{"formula": "Ba2ZrSnO6", "sg": "Fm-3m, #225", "xc": "optB86b-vdW", "remark": "doubtful: the cell and its end members may not have kept one structure", "enthalpy of mixing ΔH_mix from the Pm-3m end members BaSnO3 and BaZrO3 [meV per atom]": -27.97}
{"formula": "ZnN6", "sg": "P2_1/c, #14", "case": "+2% biaxial strain in the (001) plane", "xc": "rVV10", "calculated bandgap [eV]": 3.33}